Calculated properties

formula; symmetry; method; remark; NbTiS4–NbMoS4 mixing energy (Pmn21 endmembers as reference) [meV per atom]
niobium titanium molybdenum sulfide Nb2TiMoS8; Pm; GFN1-xTB (tight binding); doubtful: the cell and its end members may not have kept one structure; 17.14